DFT results

Compound; Space group; Case; Functional; Remark; Result
Ti4WRu3; P4/mmm; Zr substituting for Ti (8-fold site), 1 in 16; PET-OMat-S (machine-learned potential); -; substitution energy 0.45 eV
Fe6BSi2; P31m; neutral Fe vacancy (14-fold site), 27-atom cell, from the pure elements; r²SCAN+rVV10; -; formation energy 2.06 eV
KCrO2(11-20) surface; P63/mmc; film thickness 6.1 Å; DFT (r2SCAN); not the ground state; surface energy 1.14 J/m²
Ba2GaSe(0 0 1) surface; Cmcm; film thickness 9.1 Å; TASK; -; density of states within about 0.2 eV of the Fermi level 0.178 states/eV per atom